{"compound": "AlMe2(OiPr) adsorbed on a free monolayer of MoS2, with one top S in 16 missing", "system": "molecular adsorption, coverage 0.72 nm⁻²", "method": "r²SCAN+rVV10", "d_min(Al_ads-S_surf) [angstrom]": 2.69, "largest change in Al-C bond length on adsorption [angstrom]": 0.022, "largest change in C-O bond length on adsorption [angstrom]": -0.011}